First-principles data

KF in P63/mmc, (11-24) surface by r²SCAN → surface energy 0.3 J/m²
orthorhombic WMn15O32 in Fmmm, no. 69 by r²SCAN+U → bulk modulus 229 GPa
K4Zn2Sn12Ge9 in P42/mmc, (102) surface by r²SCAN (remark: may be polar) → surface energy 0.6 J/m²
monoclinic Sc3CuO5 in C2/c, no. 15, element: Cu by harmonic phonons in HSE06 (as a correction to r²SCAN's) → root-mean-square displacement of Cu along one axis at 0 K by HSE06 0.0479 Å, root-mean-square displacement of Cu along one axis at 298 K by HSE06 0.099 Å